{"compound": "CoFeMn2", "space_group": "C2/m", "system": "2:2 superlattice", "method": "DFT-PBEsol", "D(E) averaged from about 0.4 eV below to about 0.4 eV above EF [states/eV per atom]": 1.304}
{"compound": "ordered Ta0.5Nb0.5Pd3", "space_group": "P2_1/m", "system": "2:2 superlattice", "method": "DFT (r2SCAN)", "D(E) averaged from about 0.4 eV below to about 0.4 eV above EF [states/eV per atom]": 0.527}
{"compound": "Cu2GeSSe2", "space_group": "Cmc2_1", "method": "PBEsol+D3(BJ)", "median optical excitation energy [eV]": 2.221}
{"compound": "IrFeHf2", "space_group": "Fm-3m", "method": "SCAN+rVV10", "remark": "doubtful: it includes the strain energy of another functional's geometry", "E_form [eV per atom]": -0.81}
{"compound": "CdSSe2", "space_group": "C2/m", "method": "SevenNet-0 (machine-learned potential)", "E_form [eV per atom]": -0.02}
{"compound": "ordered NbSn0.5Si0.5As", "space_group": "P2_1/m", "system": "2:2 superlattice", "method": "PET-OMat-S (machine-learned potential)", "E_form [eV per atom]": -0.32}
{"compound": "MnSe", "space_group": "P63/mmc", "method": "hybrid DFT (HSE06)", "remark": "not the ground state", "net magnetic moment μ [μB/atom]": 2.46}
{"compound": "CeAuSi", "space_group": "P63mc", "method": "MACE-MPA-0 (machine-learned potential)", "B0 [GPa]": 73}
{"compound": "ordered GaTe0.5Se0.5", "system": "2D sheet", "method": "DFT (r2SCAN)", "remark": "doubtful", "IP [eV]": 5.34}
{"compound": "Al3PtCu", "space_group": "P2/c", "system": "2:2 superlattice", "method": "MACE-MPA-0 (machine-learned potential)", "average volume per atom [Å³ per atom]": 15.5}
{"compound": "AuLi2Sb", "space_group": "F-43m", "observed": "a = 6.441 Å (ordered Zintl phase)", "method": "DFT (r2SCAN)", "unit-cell parameter a [angstrom]": 6.544, "mass density [g cm⁻³]": 7.883, "average nearest-neighbor distance [angstrom]": 2.834, "mean Au–neighbor distance (8 nearest neighbors) [angstrom]": 2.834}
{"compound": "pyrite-type palladium diselenide", "method": "DFT (r2SCAN)", "E_form [eV per atom]": -0.28}
{"compound": "Zr2Sn2S4Se3Te", "space_group": "P3m1", "system": "4 + 4 superlattice", "method": "r²SCAN+D3(BJ)", "mass density [g cm⁻³]": 5.050, "average nearest-neighbor distance [angstrom]": 2.645, "unit-cell parameter a [angstrom]": 3.756, "lattice parameter c [angstrom]": 49.11, "mean Sn–neighbor distance (6 nearest neighbors) [angstrom]": 2.671, "mean Zr–neighbor distance (6 nearest neighbors) [angstrom]": 2.656}
{"compound": "ZnMgSbN3", "space_group": "Cm", "system": "1:1 superlattice", "method": "hybrid DFT (HSE06)", "calculated energy gap [eV]": 2.12}
{"compound": "AuAgO2", "space_group": "P2/m", "system": "1:1 superlattice", "method": "TASK", "onset energy of strong light absorption (abs. coeff. 10/μm) [eV]": 0.749, "589 nm reflectivity [%]": 35.80, "n at 589 nm": 3.074, "extinction coefficient at 589 nm": 1.599, "n at 193 nm": 1.817, "extinction coefficient at 193 nm": 1.252}
{"compound": "Al2S2Te", "space_group": "I41md", "method": "DFT-PBEsol", "C33 [GPa]": 52.04, "C44 [GPa]": 21.84, "highest Γ-point phonon frequency of the simulation cell [cm-1]": 474.5, "median optical excitation energy [eV]": 5.425, "polycrystalline Poisson's ratio ν (Hill average)": 0.210, "vL (polycrystal) [km/s]": 4.084}
{"compound": "PtFr2H2", "space_group": "I4/mmm", "method": "DFT (r2SCAN)", "average volume per atom [Å³ per atom]": 27.7}
{"compound": "B2AsP", "space_group": "Pmc2_1", "method": "DFT-PBEsol", "calculated energy gap [eV]": 0.69}
{"compound": "InB2", "space_group": "P6/mmm", "method": "hybrid DFT (HSE06)", "calculated energy gap [eV]": 0.00}
{"compound": "ordered Cs0.5Rb0.5Mg0.5Cd0.5Sb", "space_group": "Pmm2", "system": "1:1 superlattice", "method": "DFT-PBEsol", "average volume per atom [Å³ per atom]": 34.3}
{"compound": "ordered TaAs0.5P0.5", "space_group": "Imm2", "system": "3:3 superlattice", "method": "DFT (r2SCAN)", "mass density [g cm⁻³]": 11.71, "average nearest-neighbor distance [angstrom]": 2.560, "unit-cell parameter a [angstrom]": 3.374, "unit-cell parameter b [angstrom]": 3.387, "lattice parameter c [angstrom]": 34.81, "mean P–neighbor distance (6 nearest neighbors) [angstrom]": 2.551}
{"compound": "B2 AlIr", "space_group": "Pm-3m", "method": "DFT-PBEsol", "remark": "doubtful: the average over energy may be far from the value at the Fermi level itself, and can even change the other way", "D(E) averaged from about 0.4 eV below to about 0.4 eV above EF [states/eV per atom]": 0.371}
{"compound": "NaKTe", "space_group": "P4/nmm", "method": "DFT-PBEsol", "G_VRH [GPa]": 9.82, "VRH-averaged elastic modulus E [GPa]": 24.95, "C11 [GPa]": 33.34, "C12 [GPa]": 6.48, "C13 [GPa]": 13.26, "C33 [GPa]": 29.98}
{"compound": "ordered PdAl0.5Ga0.5", "space_group": "P4/mmm", "system": "3:3 superlattice", "method": "DFT-PBEsol", "D(E) averaged from about 0.4 eV below to about 0.4 eV above EF [states/eV per atom]": 0.347, "G_VRH [GPa]": 39.86, "VRH-averaged elastic modulus E [GPa]": 110.6, "polycrystalline Poisson's ratio ν (Hill average)": 0.388, "vL (polycrystal) [km/s]": 4.903, "polycrystalline shear wave velocity [km/s]": 2.101}